First-principles data

We ran DFT-PBE on PdFe2 (#164) and found that its density is 9.009 g/cm³, its mean distance to the nearest neighbour is 2.624 Å, its lattice constant a is 2.680 Å, its lattice constant c is 6.462 Å and its mean distance from the Fe site to its 12 nearest neighbours is 2.659 Å.